Simulation summary

compound, case, functional, remark, highest zone-center phonon frequency [cm-1], measured
B1 ZrC, P = 4 GPa, GGA-PBE, without LO-TO splitting, 434, "ZrC (Fm-3m) at ambient pressure: zone-centre TO phonon 13 THz (zone-centre optical mode, TO and LO not distinguished)"